DFT results

* cubic HfMg₆O₈ [#225]: an optimally tuned hybrid (PBE-based, with a spin-orbit correction) calculated excess of the least direct gap over the band gap, by the optimally tuned hybrid 0.02 eV
* rhombohedral BiSbTeSe₂ [#160], (112̄0) slab: r2SCAN+rVV10 surface energy 0.52 J/m2
* monoclinic TaMgLaSrO₆ [#7]: DFT-r2SCAN bulk modulus 149 GPa
* α-Zn2V2O7 [C2/c]: DFT-r2SCAN energy of formation -2.24 eV/atom
* orthorhombic HgBiCsTe₃ [#63]: DFT-HSE06 calculated least direct gap 1.15 eV, calculated band gap with spin-orbit coupling 0.44 eV
* monoclinic Y₁₅FeO₃₂ [#8]: DFT-HSE06 calculated band gap 3.81 eV
* rhombohedral GaTi₆C [#148], (101̄1) slab: DFT-r2SCAN surface energy 2.02 J/m2
* Os3Te8 [R-3]: DFT-r2SCAN net moment 0.00 μB/atom
* cubic Y₂₇BN₂₆ [#225], no spin: r2SCANh volume 14.8 Å³/atom
* galena (lead monosulfide) [#225], start: r²SCAN: GW (G0W0@r2SCAN) calculated band gap 0.95 eV; vs observed: band gap 0.41 eV (direct)
* GaTiF6 [P-1]: r2SCAN+U volume 12.5 Å³/atom
* tetragonal AuHf₂Sb₃ [#115]: DFT-r2SCAN net moment 0.00 μB/atom